Computed values

Compound  Space group  Case  Functional  Remark  Result
MoCo5  P-62m  -  r2SCAN+rVV10  doubtful  density of states within about 0.2 eV of the Fermi level 0.978 states/eV per atom; spin polarisation near the Fermi level -37.44 %; largest spin moment on one atom 1.584 μB
NbNiB2  Pnma  (001) surface, 12.2 Å film  HSE12  -  density of states within about 0.2 eV of the Fermi level 0.322 states/eV per atom
(10-11)-oriented Co3Ga2Al2 surface  R-3m  t_film = 10.2 Å  BEEF-vdW  -  density of states within about 0.2 eV of the Fermi level 0.601 states/eV per atom; spin polarisation near the Fermi level -6.16 %; largest spin moment on one atom 0.956 μB
(010)-oriented La3Pt4Ge2 surface  C2/m  t_film = 6.5 Å  vdW-DF-cx  -  density of states within about 0.2 eV of the Fermi level 0.831 states/eV per atom